Calculated properties

alpha-cristobalite GeO$_{2}$ [P4$_{1}$2$_{1}$2]; r2SCAN; electron band mass: 0.44 m₀
V$_{2}$FeIr$_{3}$ [Cmmm]; r2SCAN (remark: doubtful); B$_{0}$: 261 GPa